First-principles data

When BaMgPd2 (Pmmn) is calculated with r2SCAN meta-GGA, the resistivity–mean free path product along the worst axis is 58.9 ×10⁻¹⁶ Ω m².
When WMoCo (Fddd) is calculated with r2SCAN meta-GGA, the resistivity–mean free path product along the worst axis is 20.8 ×10⁻¹⁶ Ω m².
When Zn4Al5 (I4/mmm) is calculated with r2SCAN meta-GGA, the resistivity–mean free path product along the worst axis is 6.66 ×10⁻¹⁶ Ω m².
We ran r2SCAN meta-GGA on Sc6NiZn5 (Cmmm) and found that its resistivity–mean free path product along the worst axis is 20.7 ×10⁻¹⁶ Ω m².